DFT results

PBE gives the (001) surface of TiGeSi (C2/c) (10.9 Å film) a surface energy of 1.67 J/m2.

PBEsol gives a neutral H interstitial in Sn2GeSiO8 (Cmmm) (24-atom cell, from the pure elements) a defect formation enthalpy ΔH_f of 0.99 eV.